First-principles data

| Compound | Symmetry | Case | Method | Remark | Result |
|---|---|---|---|---|---|
| GeTiO₄ | Pmmm, #47 | - | r²SCAN | - | ΔEf -2.60 eV per atom |
| TiAlV2C4 | C2/m | (010) surface, 7.4 Å film | GGA-PBEsol | - | surface energy per unit area 3.30 J m-2 |
| AlNbO4 | P2/c | (001) surface, 9.7 Å film | HSE03 | - | ionization potential (IP) 7.67 eV |
| CdGa₄Sb₄S(112̄0) surface | R3m, #160 | t_film = 6.4 Å | r²SCAN | - | calculated Eg (direct) 0.741 eV |
| molybdenum tin oxide (MoSn₂O₆) | P4₂/mnm, #136 | - | r²SCAN | - | largest local spin magnetic moment μ_spin 1.260 μ_B |
| intermetallic Ti₃Mo₅(010) surface | C2/m, #12 | t_film = 4.5 Å | HSE | - | calculated band-gap energy 0.00 eV |
| strontium tin oxide (Sr₂SnO₄) | P4₂/ncm, #138 | Ge incorporated on the O sublattice (site 1 of 3), 1 in every 16 substituted | WC | doubtful | M_tot per cell 0.375 μ_B; largest local spin magnetic moment μ_spin 0.312 μ_B |
| hafnium vanadium oxide (HfV₂O₆) | C2/m, #12 | (110)-oriented surface, t_film = 12.9 Å | HISS | doubtful: it includes the strain energy of another functional's geometry | surface energy per unit area 1.04 J m-2 |